First-principles data

Crystal	Symmetry	Theory	Remark	Energy of mixing from GaAlO3 and InAlO3 in the Cm structure [meV/atom]
InGaAl2O6	Cm, #8	vdW-DF-C09	doubtful: the cell and its end members may not have kept one structure	-12.31